Calculated properties

Task: estimate the r²SCAN+rVV10 result for WGeO4 in P2/c.
Answer: energy per atom referenced to the Pnna structure 73.35 meV/atom